DFT results

Q: What does PET-OMat-S (machine-learned potential) give for Ru2CoAl2 [No. 139]?
A: The formation energy from the elements is -0.2 eV/atom.

Task: estimate the vdW-DF-C09 result for Sc8AsP3Sb4 [No. 139] (remark: doubtful: it includes the strain energy of another functional's geometry).
Answer: formation energy from the elements -1.2 eV/atom

Task: estimate the r²SCAN result for LaPd2SbAs [No. 129].
Answer: formation energy from the elements -1.0 eV/atom

Task: estimate the MACE-MPA-0 (machine-learned potential) result for SrCd2YTe4 [No. 10].
Answer: formation energy from the elements -0.9 eV/atom